Compound; Symmetry; System; Functional; Remark; Result
zinc-blende GaSb; -; germanium at the gallium position; G0W0 from r2SCAN + r2SCAN+rVV10 relaxation energies; "an unsure finite-size correction; spin-orbit coupling matters here, and is left out; not converged with the cell's size; not checked against measurements"; (+/0) charge transition level above the VBM 0.96 eV
ordered Hf0.5Zr0.5O2; No. 4; interstitial fluorine, ordered phase of the alloy; DD-RSH-CAM; "a lower state may be missing; the guest may have taken a host atom's site; this method missed its lab check"; "(+/−) charge transition level above the VBM 2.58 eV; (+/−) charge transition level below the CBM 4.16 eV"
trigonal NbLiO3; -; boron at the lithium position; r2SCAN with HSE06 band edges + a polaron self-interaction correction; the host's gap is unsure; "(2+/+) charge transition level above the VBM 4.15 eV; (2+/+) charge transition level below the CBM 0.88 eV"
S interstitial impurity inside a free-standing trigonal-prismatic (2H) WS2 monolayer; -; -; dielectric-dependent range-separated hybrid r2SCAN; "the same atoms are lower as another defect; such values missed their lab check"; "(+/0) charge transition level above the VBM 0.85 eV; (+/0) charge transition level below the CBM 2.08 eV; defect level ε(+1/0) with respect to the vacuum level -5.58 eV; (0/−) charge transition level above the VBM 2.59 eV; (0/−) charge transition level below the CBM 0.34 eV; defect level ε(0/-1) with respect to the vacuum level -3.84 eV"
normal spinel Al2MgO4; -; carbon at the oxygen position; DD-RSH-CAM; the host's gap may be too wide; "(4+/3+) charge transition level above the VBM 3.55 eV; (4+/3+) charge transition level below the CBM 5.69 eV; (+/0) charge transition level above the VBM 4.50 eV; (+/0) charge transition level below the CBM 4.74 eV; (0/−) charge transition level above the VBM 5.61 eV; (0/−) charge transition level below the CBM 3.62 eV"
1T-HfS2; No. 164; interstitial tantalum; DFT-HSE06; "a lower state may be missing; spin-orbit coupling matters here, and is left out; a less sure level; may be too deep; less sure for a partly filled d or f shell; this method missed its lab check"; "(+/0) charge transition level above the VBM 1.76 eV; (+/0) charge transition level below the CBM 0.07 eV"
diamond (C); -; interstitial carbon, minimum-energy configuration at every charge state; DD-r2SCAN; the spin is unsure; "(0/−) charge transition level above the VBM 4.47 eV; shift per unit pressure of the (0/-1) defect level measured from the valence band edge, ET − EV 2 meV/GPa; rate of change with pressure of EC − ET for the (0/-1) level 4 meV/GPa"
orthorhombic Ta3N5; -; magnesium at the tantalum position, 8f site, 6-fold N coordination, ⟨d⟩ = 2.09 Å; DFT-HSE06; -; "(+/0) charge transition level above the VBM 1.08 eV; (+/0) charge transition level below the CBM 1.19 eV"
2H-WSe2; No. 194; carbon at the tungsten position; G0W0 from r2SCAN + r2SCAN+rVV10 relaxation energies; "not converged with the cell's size; not checked against measurements"; "(0/−) charge transition level above the VBM 0.69 eV; (−/2−) charge transition level above the VBM 1.13 eV"
single Al atom inserted into an amorphous SiCN:H network with 39 at.% H; -; lowest-energy site per supercell, averaged over supercells; r2SCAN+rVV10 on r2SCAN geometries; "not checked against measurements; the glass is a bond-switching model; charge or spin leaves the guest in some cells"; (+/0) charge transition level above the VBM 2.41 eV
wurtzite AlN; No. 186; vacancy on the aluminum sublattice, total spin moment of 2 μB in the -1 charge state and 1 μB in the -2 charge state; HISS; this method missed its lab check; "(−/2−) charge transition level above the VBM 2.90 eV; (−/2−) charge transition level below the CBM 3.71 eV"
monoclinic HfO2; P21/c; As on O's site, on the O site with 3 Hf neighbours at a mean 2.08 Å, net spin 0 μB at charge +3 and 1 μB at charge +2, in a metastable form at charge +3; DD-r2SCAN; "it has rearranged away from the named sites; one charge is never the lowest (negative U)"; "(3+/2+) charge transition level above the VBM 3.00 eV; (3+/2+) charge transition level below the CBM 3.58 eV"
bixbyite In2O3; -; interstitial platinum; HSE06 + a hydrogenic model with r2SCAN's band mass; "a lower state may be missing; spin-orbit coupling matters here, and is left out; less sure for a partly filled d or f shell; the host's gap may be too narrow; this method missed its lab check"; "(2+/+) charge transition level above the VBM 2.51 eV; (2+/+) charge transition level below the CBM 0.10 eV; (+/0) charge transition level above the VBM 2.58 eV; (+/0) charge transition level below the CBM 0.03 eV"
Mo vacancy in freestanding monolayer MoSi2N4; -; -; rev-vdW-DF2; such values missed their lab check; "(0/−) charge transition level above the VBM 0.93 eV; (0/−) charge transition level below the CBM 0.84 eV; defect level ε(0/-1) with respect to the vacuum level -4.65 eV; (−/2−) charge transition level above the VBM 1.81 eV; (−/2−) charge transition level below the CBM -0.05 eV; defect level ε(-1/-2) with respect to the vacuum level -3.77 eV"
substitutional defect N_S in an unsupported GaS sheet one monolayer thick; -; -; rev-vdW-DF2; such values missed their lab check; "(+/0) charge transition level above the VBM -0.06 eV; (+/0) charge transition level below the CBM 2.49 eV; defect level ε(+1/0) with respect to the vacuum level -6.50 eV; (0/−) charge transition level above the VBM 1.08 eV; (0/−) charge transition level below the CBM 1.35 eV; defect level ε(0/-1) with respect to the vacuum level -5.37 eV"
an adatom of W on free-standing monolayer 2H-WTe2; -; -; DFT-HSE06; "the same atoms are lower as another defect; such values missed their lab check"; "(+/0) charge transition level above the VBM 0.40 eV; (+/0) charge transition level below the CBM 1.12 eV; defect level ε(+1/0) with respect to the vacuum level -4.59 eV"
ZnInGaO4; R3m; Ir on Ga's site; DD-RSH-CAM; "spin-orbit coupling matters here, and is left out; less sure for a partly filled d or f shell; the host's gap may be too wide"; "(2+/+) charge transition level above the VBM 1.63 eV; (2+/+) charge transition level below the CBM 2.84 eV; (+/0) charge transition level above the VBM 2.72 eV; (+/0) charge transition level below the CBM 1.74 eV; (0/−) charge transition level above the VBM 4.19 eV; (0/−) charge transition level below the CBM 0.28 eV"
N on Sb's site in free-standing monolayer antimonene (buckled honeycomb); -; -; dielectric-dependent range-separated hybrid r2SCAN; "depends on the cell's size; such values missed their lab check"; "(0/−) charge transition level above the VBM 2.19 eV; (0/−) charge transition level below the CBM 0.34 eV; defect level ε(0/-1) with respect to the vacuum level -3.44 eV"
HfSiO4; I41/amd; Cu on Hf's site, in its lowest form at each charge; DFT-HSE06; not checked against measurements; "(−/2−) charge transition level above the VBM 1.55 eV; shift per unit pressure of the (-1/-2) defect level measured from the valence band edge, ET − EV 17 meV/GPa; rate of change with pressure of EC − ET for the (-1/-2) level 8 meV/GPa"
wurtzite GaN; P63mc; Na on Ga's site, net spin 2 μB at charge 0 and 1 μB at charge -1; DFT-r2SCAN; this method missed its lab check; "(0/−) charge transition level above the VBM 0.47 eV; (0/−) charge transition level below the CBM 1.89 eV"
4H-SiC; -; interstitial nitrogen paired with interstitial hydrogen, total spin moment of 1 μB in the +1 charge state and 0 μB in the 0 charge state; DFT-r2SCAN; this method missed its lab check; "(+/0) charge transition level above the VBM 0.32 eV; (+/0) charge transition level below the CBM 2.29 eV"
aluminum atom replacing selenium in a free-standing 2H-MoSe2 monolayer; -; -; r2SCAN+rVV10; such values missed their lab check; "(+/0) charge transition level above the VBM 0.00 eV; (+/0) charge transition level below the CBM 1.57 eV; defect level ε(+1/0) with respect to the vacuum level -5.58 eV; (0/−) charge transition level above the VBM 0.88 eV; (0/−) charge transition level below the CBM 0.69 eV; defect level ε(0/-1) with respect to the vacuum level -4.70 eV"
diamond cubic Si; -; substitutional sodium dopant; DD-RSH-CAM; a charge may not be stable; "(0/−) charge transition level above the VBM 0.83 eV; (0/−) charge transition level below the CBM 0.26 eV; (−/2−) charge transition level above the VBM 1.03 eV; (−/2−) charge transition level below the CBM 0.05 eV"
θ-Al2O3; -; interstitial hydrogen paired with a vacancy on the aluminum sublattice, minimum-energy configuration at every charge state; DD-r2SCAN; not checked against measurements; "(−/2−) charge transition level above the VBM 3.19 eV; shift per unit pressure of the (-1/-2) defect level measured from the valence band edge, ET − EV 5 meV/GPa; rate of change with pressure of EC − ET for the (-1/-2) level 40 meV/GPa"